Simulation summary

r2SCAN shifted to the HSE06 gap+SOC run on CsMgScI6 [P312, No. 149] finished: n∞ = 1.91, optical dielectric constant = 3.65, 589 nm refractive index = 1.99, optical birefringence (λ → ∞) = 0.034, Δn(589 nm) = 0.052, Abbe number = 13
r2SCAN run on Er3Pt [Pnma, No. 62] finished: worst-axis ρ0λ = 31.9 ×10⁻¹⁶ Ω m², transport spin polarization = 1 %
r2SCAN run on HfNbMo [I4mm, No. 107] finished: hafnium 5d density of states at the Fermi energy per eV per hafnium atom = 0.97, niobium 4d density of states at the Fermi energy per eV per niobium atom = 1.09, molybdenum 4d density of states at the Fermi energy per eV per molybdenum atom = 1.23
r2SCAN+rVV10 run on FrSH [I4/m] finished: modulus of the sulfur nuclear quadrupole coupling e²Qq/h = 29.5 MHz, highest zero-field quadrupole resonance frequency of the S nuclei = 14.7 MHz
r2SCAN run on Ca2PdSn [Amm2, No. 38] finished: avg. Bader vol. (Ca) = 16.2 Å3, avg. Bader vol. (Pd) = 37.1 Å3, avg. Bader vol. (Sn) = 41.4 Å3
HSE06 run on BaLaAs2Se6 [P2_1/c, No. 14] finished: calculated Eg^dir = 2.07 eV, calculated fundamental gap including spin–orbit effects = 1.73 eV
r2SCAN run on YPa2O6 [Immm, No. 71] finished: saturation magnetisation μ_0M_s = 0.098 T, P(EF) = 96 %
r2SCAN+SOC run on LaAsO3 [P2_1/c, No. 14] finished: valence-band spin splitting = 0.00 meV, spin-splitting parameter α of the valence band = 0.00 eV Å, conduction-band spin splitting Δc = 0.00 meV, CB spin-splitting coefficient α = 0.00 eV Å
r2SCAN run on BaY4Au5 [P4/mmm, No. 123] finished: free-carrier plasma frequency = 4.22 eV, rms electron group velocity at EF = 5.09 ×10⁵ m/s, λ × ρ0 = 15.1 ×10⁻¹⁶ Ω m², minimum plasma frequency = 2.43 eV, maximum plasma energy ħω_p = 4.87 eV, ρ0λ along the best axis = 11.7 ×10⁻¹⁶ Ω m²
r2SCAN+rVV10 run on C10H8N2O8 [P2_1/c, No. 14] finished: shear modulus = 9.4 GPa, elastic modulus = 24.9 GPa, Poisson's ratio ν = 0.33, density = 1.84 g cm⁻³, hydrostatic bulk modulus = 21.3 GPa, universal anisotropy index A^U = 7.3
r2SCAN run on PaO(PO4) [C2/c, No. 15] finished: NN P–O separation = 1.53 Å, NN Pa–O separation = 2.09 Å
r2SCAN run on Zr4ZnGeC2 [P-6m2] finished: unscreened intraband plasma energy = 3.45 eV, lowest principal unscreened plasma frequency = 1.31 eV, lowest volume plasmon energy Ep = 17.07 eV, −Re(ε)/Im(ε) at a wavelength of 633 nm = 0.00, percentage of solar radiation absorbed by an opaque slab = 46 %, T_lum (film thickness 10 nm) = 31 %